DFT results

* LuPt [Cmcm], wavelength: 633, thickness: 10: DFT-PBEsol CIELAB b* 6, chroma 6, fraction of incident solar radiation absorbed by a flat surface 43 %, visible light transmission (VLT) at 10 nm film thickness 26 %, width of the energy window where the principal components of Re ε differ in sign 0.00 eV, polarization contrast in reflectance at 633 nm 14 points
* ordered Ba0.5Sr0.5 [Pm-3m], wavelength: 633, thickness: 10: DFT-r2SCAN CIELAB b* 12, chroma 12, fraction of incident solar radiation absorbed by a flat surface 39 %, visible light transmission (VLT) at 10 nm film thickness 58 %, width of the energy window where the principal components of Re ε differ in sign 0.00 eV, polarization contrast in reflectance at 633 nm 0 points
* Na2Sr2N [P-3m1], wavelength: 633, thickness: 10: r2SCAN+rVV10 CIELAB b* 28, chroma 28, fraction of incident solar radiation absorbed by a flat surface 39 %, visible light transmission (VLT) at 10 nm film thickness 76 %, width of the energy window where the principal components of Re ε differ in sign 0.24 eV, polarization contrast in reflectance at 633 nm 24 points
* Ti2Ag2Al [I4/mmm], wavelength: 300, thickness: 10: DFT-PBEsol CIELAB b* 4, chroma 5, fraction of incident solar radiation absorbed by a flat surface 40 %, visible light transmission (VLT) at 10 nm film thickness 21 %, width of the energy window where the principal components of Re ε differ in sign 0.00 eV, polarization contrast in reflectance at 300 nm 3 points
* TaVC2 [R-3m], wavelength: 633, thickness: 10: DFT-PBEsol CIELAB b* 4, chroma 4, fraction of incident solar radiation absorbed by a flat surface 42 %, visible light transmission (VLT) at 10 nm film thickness 28 %, width of the energy window where the principal components of Re ε differ in sign 0.00 eV, polarization contrast in reflectance at 633 nm 2 points
* CaPd2Zn3 [P6/mmm], wavelength: 532, thickness: 10: DFT-PBEsol CIELAB b* 19, chroma 19, fraction of incident solar radiation absorbed by a flat surface 30 %, visible light transmission (VLT) at 10 nm film thickness 48 %, width of the energy window where the principal components of Re ε differ in sign 0.00 eV, polarization contrast in reflectance at 532 nm 34 points
* Hf3C2As [P63/mmc], wavelength: 633, thickness: 10: DFT-PBEsol CIELAB b* 8, chroma 9, fraction of incident solar radiation absorbed by a flat surface 47 %, visible light transmission (VLT) at 10 nm film thickness 27 %, width of the energy window where the principal components of Re ε differ in sign 0.00 eV, polarization contrast in reflectance at 633 nm 7 points
* NaCaAl4 [F-43m], wavelength: 633, thickness: 10: DFT-PBEsol CIELAB b* -6, chroma 8, fraction of incident solar radiation absorbed by a flat surface 28 %, visible light transmission (VLT) at 10 nm film thickness 26 %, width of the energy window where the principal components of Re ε differ in sign 0.00 eV, polarization contrast in reflectance at 633 nm 0 points